Calculated properties

Task: estimate the HSE06 hybrid DFT result for the sodium barium oxide NaBa3O2 (Cmcm).
Answer: theoretical energy gap 0.0 eV

Task: estimate the r2SCAN meta-GGA result for trigonal silver fulminate (AgCNO).
Answer: theoretical energy gap 3.3 eV